Calculated properties

Within HSE06-D3(BJ)//r2SCAN+rVV10, the reaction O-H* + HfCl4 → O-HfCl3* + HCl (first ligand exchange) on dried amorphous SiO2, with strained, exposed Si and 1.4 free OH per nm² (1.45 nm² cell) (remark: not checked against measurements; one patch of a glass that a learned potential made) is found to have an energy of adsorption before reaction, with negative values for bound states of -1.35 eV, an E(separated products) − E(separated reactants) of -0.49 eV, a reaction energy ΔE, separated reactants → adsorbed products (before desorption) of -0.93 eV and an energy of desorption of the gaseous product of 0.44 eV.

Within HSE06-D3(BJ)//r2SCAN+rVV10, the reaction Ge2H6(g) → GeH3* + GeH3* (dissociative adsorption) at two neighbouring top atoms (bare Si and bare Si) on H/Si(111) surface, H-covered everywhere but the reaction site (1.15 nm² cell) (remark: not checked against measurements) is found to have an energy of adsorption before reaction, with negative values for bound states of -0.54 eV and a reaction energy relative to the separated reactants of -3.05 eV.